Compound & System & Theory & Remark & Result \\
\hline
H/Ge(001)-(2×1) & neutral Te atom on Ge's site, A = 1.28 nm² per surface cell & r2SCAN+rVV10 & includes a rearrangement of the surface & average length of the bonds to the host lattice formed by tellurium in the topmost atomic plane 2.61 Å; mean Te–host bond length in the third atomic layer (under a dimer row) 2.65 Å \\
H-covered Si(001)-2×1, strained by +1.5% in its plane & neutral Te atom on Si's site, 2.44 nm² cell & r2SCAN+rVV10 & includes a rearrangement of the surface & mean Te–host bond length in the third atomic layer (under a dimer row) 2.58 Å \\